Calculated properties

Within r²SCAN+rVV10, Pb<sub>2</sub>NbZrO<sub>6</sub> [Fm-3m, #225] (uniaxial [110] strain of +1%) is found to have an electronic DOS in a window of about ±0.2 eV centered on the Fermi energy of 0.380 states/eV per atom, a strain energy E<sub>s</sub> of 0.359 meV/atom and an axial stress under uniaxial loading (tensile positive) of 0.802 GPa.